[rVV10] As1 P1 S6 Sr2 (space group R3): lowest zone-center optical phonon frequency (negative if imaginary) = 52.52 cm^-1
[SevenNet-0 (machine-learned potential)] Mg1 N1 Sc1 Y2 (space group P4/mmm): lowest zone-center optical phonon frequency (negative if imaginary) = 96.28 cm^-1
[PET-OMat-S (machine-learned potential)] RhCuAs (space group F-43m): lowest zone-center optical phonon frequency (negative if imaginary) = 151.4 cm^-1
[MACE-MPA-0 (machine-learned potential)] Ca1 Cu1 P1 (space group P63/mmc): lowest zone-center optical phonon frequency (negative if imaginary) = 94.76 cm^-1